DFT results

hexagonal CdAu5 (P-62m)
functional: DFT (r2SCAN)
V/N: 17.9 Å3/atom

tetragonal copper monochloride (I41/amd), temperature: 600, doping: 21
functional: a constant relaxation time in r²SCAN with spin-orbit coupling
Seebeck coefficient at 600 K and a hole concentration of 10²¹ cm⁻³ in the constant relaxation time approximation: 239 μV/K

hexagonal Au3Th (P63/mmc)
functional: DFT (r2SCAN)
electron-phonon resistivity at 300 K: 43.9 μΩ·cm

monoclinic lead(II) tellurite (P21/m)
functional: DFT-PBE
magnetic moment: 0.00 μB per atom

rhombohedral Ta2SnSe4 (R-3m)
functional: r²SCAN+rVV10
crystal density: 8.34 g/cm3
E_hull (compound itself excluded from the hull): 5 meV/atom
cohesive energy: 5.22 eV/atom

orthorhombic AuRa (Cmcm)
functional: DFT (r2SCAN)
magnetic moment: 0.00 μB per atom

triclinic NbTaO2Br4 (P1)
functional: an independent-particle absorption spectrum (r²SCAN+D4, shifted to HSE06's gap)
high-frequency dielectric constant ε_∞ in the independent-particle approximation: 5.39
calculated absorption onset relative to the band gap: 0.36 eV

trigonal BiSbI6 (P312)
functional: r²SCAN+D4
V/N: 43.4 Å3/atom

LaAgOF2 (Pnma)
functional: DFT (r2SCAN)
crystal density: 5.84 g/cm3
cohesive energy: 5.16 eV/atom

LiMgPtAl (F-43m)
functional: DFT (r2SCAN)
E_f: -0.78 eV/atom

hexagonal Ru2Y2I (P63/mmc)
functional: r²SCAN+rVV10
V/N: 26.0 Å3/atom

trigonal TaLi4B4 (P-3m1)
functional: DFT (r2SCAN)
electron-phonon resistivity at 300 K: 12.2 μΩ·cm